Computed values

Crystal; Symmetry; Functional; Remark; Mean electronic relative permittivity; Long-wavelength refractive index (mean over directions)
ScSb2Se2S2Br; C2/m, #12; r²SCAN; -; 8.548; 2.924
ScGe2InSeS4; Cm, #8; r²SCAN; doubtful; 12.90; 3.592
Pb3SrS4; Cmmm, #65; PBEsol; doubtful; 12.15; 3.486
AuKS2; P4/mbm, #127; PBEsol; -; 6.651; 2.579